Computed values

Within r²SCAN+U fit to orders, VO (Pmmn) (transition: Néel) is found to have a mean-field Néel temperature T_N from energy mapping of 1169 K, a Weiss temperature θ from a fit to spin-configuration energies of -2249 K, a magnon band width W_mag (fit to spin configurations) of 224 meV and a spin-wave velocity (total-energy mapping) of 63.3 km/s.